Computed values

β-trisilicon tetranitride, scandium-for-silicon substitution (Sc_{Si}), charge 0, spin 1/2, about Cs symmetry, nucleus: N with 3 Si at 1.71 to 1.74 Å, 2.74 Å from the atom with the most spin, mean of 2 alike by HSE06 hybrid DFT -> principal component of A(¹⁴N) with the smallest absolute value -1.09 MHz, intermediate-magnitude principal value of the ¹⁴N hyperfine tensor -1.10 MHz, principal ¹⁴N hyperfine coupling constant of largest magnitude 3.19 MHz, core-polarization contribution to the ¹⁴N isotropic hyperfine coupling constant -1.24 MHz
monoclinic (P21/c) ZrO2 with Eu on 12.5% of the cation sites and compensating vacancies on 3.12% of the O sites, stress-free, one quasi-random Zr28Eu4O62 cell by r2SCAN meta-GGA -> ⟨ε^S⟩, static relative permittivity 20.2, lowest principal clamped static permittivity ε^S 17.3, intermediate principal clamped static permittivity ε^S 20.9, largest principal static relative permittivity ε^S 22.5
magnesia, niobium-for-magnesium substitution (Nb_{Mg}), charge +2, spin 1/2, about D4h symmetry, nucleus: O with 1 Nb at 2.09 Å and 5 Mg at 2.15 to 2.17 Å, 2.09 Å from the atom with the most spin, mean of 4 alike by DD-PBE0 on HSE06 geometries -> isotropic ¹⁷O hyperfine constant A_iso -2.08 MHz, uniaxial hyperfine constant b of the oxygen-17 nucleus (A∥ = a + 2b) -7.71 MHz, ¹⁷O nuclear quadrupole coupling e²Qq/h 1.29 MHz, spin density integrated over the atom's Voronoi cell 0.055 electrons
NaCl-type GaN with 6.25% Zn and 2.08% W substitution on the cation sublattice, unstressed, disorder represented by a single Ga44Zn3WN48 quasirandom cell by HSE06 on r²SCAN+rVV10 geometries (remark: this method missed its lab check) -> theoretical bandgap energy (counting any defect levels) 1.94 eV